Ba3NiO4 (space group R-3c) was studied in HSE12s, where its computed largest energy gap near the Fermi level equals 3.981 eV, its computed HOMO-LUMO energy gap ΔE_HL equals 3.981 eV and its largest local magnetic moment (spin contribution) equals 1.657 Bohr magnetons. Within HISS+SOC, ditantalum pentoxide (Ta2O5) (space group No. 59) is found to have a computed largest energy gap near the Fermi level of 4.517 eV and a computed HOMO-LUMO energy gap ΔE_HL of 4.517 eV. In experiments on Ta2O5 (phase not stated), the band gap is 4.0 eV (approximate). cadmium monosulfide (CdS) (space group No. 8) was studied in r2SCAN+rVV10, where its computed largest energy gap near the Fermi level equals 1.544 eV and its computed HOMO-LUMO energy gap ΔE_HL equals 1.544 eV. Experiment gives CdS (phase not stated) a band gap of 2.42 eV (direct, bulk). Mo substituting for As in NaMgAsO4 (space group I-4) (1 in 5) was studied in HSE06 hybrid DFT, where its computed largest energy gap near the Fermi level equals 3.840 eV, its computed HOMO-LUMO energy gap ΔE_HL equals 1.860 eV, its total magnetization of the cell equals 1 Bohr magnetons and its largest local magnetic moment (spin contribution) equals 0.790 Bohr magnetons. Within r2SCAN meta-GGA, Sc2In3AlN6 (space group No. 25) is found to have a computed largest energy gap near the Fermi level of 1.395 eV and a computed HOMO-LUMO energy gap ΔE_HL of 1.395 eV. Si3As4 (space group P-43m) was studied in optB86b-vdW, where its computed largest energy gap near the Fermi level equals 0.436 eV and its computed HOMO-LUMO energy gap ΔE_HL equals 0.436 eV. Ca3Al2As4 (space group No. 15) was studied in DFT (PBEsol), where its computed largest energy gap near the Fermi level equals 0.965 eV and its computed HOMO-LUMO energy gap ΔE_HL equals 0.965 eV. A neutral Si-on-Mn antisite (site 2 of 2) in Na2MnSiSe4 (space group P-4) (32-atom cell) was studied in mTASK, where its computed largest energy gap near the Fermi level equals 1.880 eV and its computed HOMO-LUMO energy gap ΔE_HL equals 1.880 eV.